Task: estimate the r2SCAN result for intermetallic Y3Mg3Ag2Al [P-62m, #189].
Answer: orbital-resolved DOS at E_F for Y 4d (eV⁻¹ per Y atom) 1.08, orbital-resolved DOS at E_F for Ag 4d (eV⁻¹ per Ag atom) 0.042 and orbital-resolved DOS at E_F for Al 3p (eV⁻¹ per Al atom) 0.74

Q: What does r2SCAN give for CaAu3Si [P4/nmm]?
A: The orbital-resolved DOS at E_F for Ca 3d (eV⁻¹ per Ca atom) is 0.46, the orbital-resolved DOS at E_F for Au 5d (eV⁻¹ per Au atom) is 0.072 and the orbital-resolved DOS at E_F for Si 3p (eV⁻¹ per Si atom) is 0.31.

Task: estimate the r2SCAN result for intermetallic Rh4Sn5 [Fmmm, #69].
Answer: orbital-resolved DOS at E_F for Rh 4d (eV⁻¹ per Rh atom) 0.35, orbital-resolved DOS at E_F for Sn 5s (eV⁻¹ per Sn atom) 0.043 and orbital-resolved DOS at E_F for Sn 5p (eV⁻¹ per Sn atom) 0.25

Task: estimate the r2SCAN result for intermetallic FePt3Cu [C2/c, #15].
Answer: orbital-resolved DOS at E_F for Fe 3d (eV⁻¹ per Fe atom) 0.77, orbital-resolved DOS at E_F for Pt 5d (eV⁻¹ per Pt atom) 0.52 and orbital-resolved DOS at E_F for Cu 3d (eV⁻¹ per Cu atom) 0.21

Task: estimate the r2SCAN result for intermetallic Ca2MgAu4Al3 [P-4m2, #115].
Answer: orbital-resolved DOS at E_F for Ca 3d (eV⁻¹ per Ca atom) 0.54, orbital-resolved DOS at E_F for Au 5d (eV⁻¹ per Au atom) 0.095 and orbital-resolved DOS at E_F for Al 3p (eV⁻¹ per Al atom) 0.72

Q: What does r2SCAN give for CaZr5N6 (calcium zirconium nitride) [C2/m, #12]?
A: The orbital-resolved DOS at E_F for Ca 3d (eV⁻¹ per Ca atom) is 0.093, the orbital-resolved DOS at E_F for Zr 4d (eV⁻¹ per Zr atom) is 0.47 and the orbital-resolved DOS at E_F for N 2p (eV⁻¹ per N atom) is 0.097.

Q: What does r2SCAN give for Zr2Ru12Si7 (zirconium ruthenium silicide) [P-6, #174]?
A: The orbital-resolved DOS at E_F for Zr 4d (eV⁻¹ per Zr atom) is 0.61, the orbital-resolved DOS at E_F for Ru 4d (eV⁻¹ per Ru atom) is 1.05 and the orbital-resolved DOS at E_F for Si 3p (eV⁻¹ per Si atom) is 0.18.

Q: What does r2SCAN give for Ba3MgSn2O9 [P-3m1]?
A: The orbital-resolved DOS at E_F for Ba 5d (eV⁻¹ per Ba atom) is 0.048, the orbital-resolved DOS at E_F for Sn 5s (eV⁻¹ per Sn atom) is 0.001, the orbital-resolved DOS at E_F for Sn 5p (eV⁻¹ per Sn atom) is 0.012 and the orbital-resolved DOS at E_F for O 2p (eV⁻¹ per O atom) is 0.74.

Q: What does r2SCAN give for Sr3Bi2V3O14 (strontium bismuth vanadium oxide) [P-1, #2]?
A: The orbital-resolved DOS at E_F for Sr 4d (eV⁻¹ per Sr atom) is 0.013, the orbital-resolved DOS at E_F for Bi 6s (eV⁻¹ per Bi atom) is 0.42, the orbital-resolved DOS at E_F for Bi 6p (eV⁻¹ per Bi atom) is 0.13, the orbital-resolved DOS at E_F for V 3d (eV⁻¹ per V atom) is 0.034 and the orbital-resolved DOS at E_F for O 2p (eV⁻¹ per O atom) is 0.23.

Q: What does r2SCAN give for intermetallic Ca4Pd4Ga3 [C2/c, #15]?
A: The orbital-resolved DOS at E_F for Ca 3d (eV⁻¹ per Ca atom) is 0.32, the orbital-resolved DOS at E_F for Pd 4d (eV⁻¹ per Pd atom) is 0.17, the orbital-resolved DOS at E_F for Ga 4s (eV⁻¹ per Ga atom) is 0.047 and the orbital-resolved DOS at E_F for Ga 4p (eV⁻¹ per Ga atom) is 0.77.

Task: estimate the r2SCAN result for YCrMnSi2 (yttrium chromium manganese silicide) [I-4m2, #119].
Answer: orbital-resolved DOS at E_F for Y 4d (eV⁻¹ per Y atom) 0.24, orbital-resolved DOS at E_F for Cr 3d (eV⁻¹ per Cr atom) 0.65, orbital-resolved DOS at E_F for Mn 3d (eV⁻¹ per Mn atom) 0.31 and orbital-resolved DOS at E_F for Si 3p (eV⁻¹ per Si atom) 0.15

Task: estimate the r2SCAN result for intermetallic CoCu7 [Fm-3m, #225].
Answer: orbital-resolved DOS at E_F for Co 3d (eV⁻¹ per Co atom) 0.55 and orbital-resolved DOS at E_F for Cu 3d (eV⁻¹ per Cu atom) 0.099

Task: estimate the r2SCAN result for V11CrB8 (vanadium chromium boride) [P2/m, #10].
Answer: orbital-resolved DOS at E_F for V 3d (eV⁻¹ per V atom) 0.35, orbital-resolved DOS at E_F for Cr 3d (eV⁻¹ per Cr atom) 0.37 and orbital-resolved DOS at E_F for B 2p (eV⁻¹ per B atom) 0.044

Task: estimate the r2SCAN result for intermetallic Ca2In5Ga [I4/mmm, #139].
Answer: orbital-resolved DOS at E_F for Ca 3d (eV⁻¹ per Ca atom) 0.36, orbital-resolved DOS at E_F for In 5s (eV⁻¹ per In atom) 0.077, orbital-resolved DOS at E_F for In 5p (eV⁻¹ per In atom) 0.29, orbital-resolved DOS at E_F for Ga 4s (eV⁻¹ per Ga atom) 0.10 and orbital-resolved DOS at E_F for Ga 4p (eV⁻¹ per Ga atom) 0.33

Task: estimate the r2SCAN result for intermetallic Ca3PdAg8 [R3m, #160].
Answer: orbital-resolved DOS at E_F for Ca 3d (eV⁻¹ per Ca atom) 0.39, orbital-resolved DOS at E_F for Pd 4d (eV⁻¹ per Pd atom) 0.15 and orbital-resolved DOS at E_F for Ag 4d (eV⁻¹ per Ag atom) 0.054

Task: estimate the r2SCAN result for CaRh6SbAs3 [P-6m2].
Answer: orbital-resolved DOS at E_F for Ca 3d (eV⁻¹ per Ca atom) 0.19, orbital-resolved DOS at E_F for Rh 4d (eV⁻¹ per Rh atom) 0.62, orbital-resolved DOS at E_F for Sb 5s (eV⁻¹ per Sb atom) 0.017, orbital-resolved DOS at E_F for Sb 5p (eV⁻¹ per Sb atom) 0.18, orbital-resolved DOS at E_F for As 4s (eV⁻¹ per As atom) 0.031 and orbital-resolved DOS at E_F for As 4p (eV⁻¹ per As atom) 0.31

Task: estimate the r2SCAN result for Nb4ZnC2Sb [P-6m2, #187].
Answer: orbital-resolved DOS at E_F for Nb 4d (eV⁻¹ per Nb atom) 0.68, orbital-resolved DOS at E_F for Zn 3d (eV⁻¹ per Zn atom) 0.023, orbital-resolved DOS at E_F for C 2p (eV⁻¹ per C atom) 0.077, orbital-resolved DOS at E_F for Sb 5s (eV⁻¹ per Sb atom) 0.032 and orbital-resolved DOS at E_F for Sb 5p (eV⁻¹ per Sb atom) 0.10

Task: estimate the r2SCAN result for intermetallic Ho6Ni2Sn [Immm, #71].
Answer: orbital-resolved DOS at E_F for Ho 5d (eV⁻¹ per Ho atom) 0.85, orbital-resolved DOS at E_F for Ni 3d (eV⁻¹ per Ni atom) 0.37, orbital-resolved DOS at E_F for Sn 5s (eV⁻¹ per Sn atom) 0.034 and orbital-resolved DOS at E_F for Sn 5p (eV⁻¹ per Sn atom) 0.25

Task: estimate the r2SCAN result for intermetallic Ca2ZnGa [Amm2, #38].
Answer: orbital-resolved DOS at E_F for Ca 3d (eV⁻¹ per Ca atom) 0.49, orbital-resolved DOS at E_F for Zn 3d (eV⁻¹ per Zn atom) 0.007, orbital-resolved DOS at E_F for Ga 4s (eV⁻¹ per Ga atom) 0.015 and orbital-resolved DOS at E_F for Ga 4p (eV⁻¹ per Ga atom) 0.78

Q: What does r2SCAN give for intermetallic YPtSn2 [Cmcm, #63]?
A: The orbital-resolved DOS at E_F for Y 4d (eV⁻¹ per Y atom) is 0.48, the orbital-resolved DOS at E_F for Pt 5d (eV⁻¹ per Pt atom) is 0.18, the orbital-resolved DOS at E_F for Sn 5s (eV⁻¹ per Sn atom) is 0.059 and the orbital-resolved DOS at E_F for Sn 5p (eV⁻¹ per Sn atom) is 0.18.

Task: estimate the r2SCAN result for ScNi3Ge2 [P6/mmm].
Answer: orbital-resolved DOS at E_F for Sc 3d (eV⁻¹ per Sc atom) 0.88, orbital-resolved DOS at E_F for Ni 3d (eV⁻¹ per Ni atom) 0.54, orbital-resolved DOS at E_F for Ge 4s (eV⁻¹ per Ge atom) 0.023 and orbital-resolved DOS at E_F for Ge 4p (eV⁻¹ per Ge atom) 0.31

Q: What does r2SCAN give for Mo3S4 (molybdenum sulfide) [R-3, #148]?
A: The orbital-resolved DOS at E_F for Mo 4d (eV⁻¹ per Mo atom) is 0.94 and the orbital-resolved DOS at E_F for S 3p (eV⁻¹ per S atom) is 0.26.

Task: estimate the r2SCAN result for intermetallic Ti2Zn5Al [Pbam, #55].
Answer: orbital-resolved DOS at E_F for Ti 3d (eV⁻¹ per Ti atom) 1.42, orbital-resolved DOS at E_F for Zn 3d (eV⁻¹ per Zn atom) 0.014 and orbital-resolved DOS at E_F for Al 3p (eV⁻¹ per Al atom) 0.20

Q: What does r2SCAN give for TiCoC [P-62m]?
A: The orbital-resolved DOS at E_F for Ti 3d (eV⁻¹ per Ti atom) is 0.40, the orbital-resolved DOS at E_F for Co 3d (eV⁻¹ per Co atom) is 0.35 and the orbital-resolved DOS at E_F for C 2p (eV⁻¹ per C atom) is 0.10.

Q: What does r2SCAN give for intermetallic Ti2Nb3Al3 [Pmmm, #47]?
A: The orbital-resolved DOS at E_F for Ti 3d (eV⁻¹ per Ti atom) is 1.08, the orbital-resolved DOS at E_F for Nb 4d (eV⁻¹ per Nb atom) is 0.85 and the orbital-resolved DOS at E_F for Al 3p (eV⁻¹ per Al atom) is 0.21.

Task: estimate the r2SCAN+U result for NiNbO4 [C2/m].
Answer: orbital-resolved DOS at E_F for Ni 3d (eV⁻¹ per Ni atom) 0.39, orbital-resolved DOS at E_F for Nb 4d (eV⁻¹ per Nb atom) 0.045 and orbital-resolved DOS at E_F for O 2p (eV⁻¹ per O atom) 0.20

Q: What does r2SCAN give for intermetallic SrNi2Al9 [I41/amd, #141]?
A: The orbital-resolved DOS at E_F for Sr 4d (eV⁻¹ per Sr atom) is 0.35, the orbital-resolved DOS at E_F for Ni 3d (eV⁻¹ per Ni atom) is 0.33 and the orbital-resolved DOS at E_F for Al 3p (eV⁻¹ per Al atom) is 0.21.

Task: estimate the r2SCAN result for intermetallic Pd4AuBi2 [C2/m, #12].
Answer: orbital-resolved DOS at E_F for Pd 4d (eV⁻¹ per Pd atom) 0.34, orbital-resolved DOS at E_F for Au 5d (eV⁻¹ per Au atom) 0.091, orbital-resolved DOS at E_F for Bi 6s (eV⁻¹ per Bi atom) 0.059 and orbital-resolved DOS at E_F for Bi 6p (eV⁻¹ per Bi atom) 0.55

Q: What does r2SCAN give for millerite (NiS) [R3m]?
A: The orbital-resolved DOS at E_F for Ni 3d (eV⁻¹ per Ni atom) is 0.41 and the orbital-resolved DOS at E_F for S 3p (eV⁻¹ per S atom) is 0.29.

Task: estimate the r2SCAN result for intermetallic MoZn [I4/mmm, #139].
Answer: orbital-resolved DOS at E_F for Mo 4d (eV⁻¹ per Mo atom) 0.49 and orbital-resolved DOS at E_F for Zn 3d (eV⁻¹ per Zn atom) 0.011

Task: estimate the r2SCAN result for intermetallic SmRu4Sn6 [I-42m, #121].
Answer: orbital-resolved DOS at E_F for Sm 5d (eV⁻¹ per Sm atom) 0.53, orbital-resolved DOS at E_F for Ru 4d (eV⁻¹ per Ru atom) 0.86, orbital-resolved DOS at E_F for Sn 5s (eV⁻¹ per Sn atom) 0.028 and orbital-resolved DOS at E_F for Sn 5p (eV⁻¹ per Sn atom) 0.34

Q: What does r2SCAN+rVV10 give for copper indium telluride [R3m, #160]?
A: The orbital-resolved DOS at E_F for Cu 3d (eV⁻¹ per Cu atom) is 0.065, the orbital-resolved DOS at E_F for In 5s (eV⁻¹ per In atom) is 0.045, the orbital-resolved DOS at E_F for In 5p (eV⁻¹ per In atom) is 0.013, the orbital-resolved DOS at E_F for Te 5s (eV⁻¹ per Te atom) is 0.004 and the orbital-resolved DOS at E_F for Te 5p (eV⁻¹ per Te atom) is 0.077.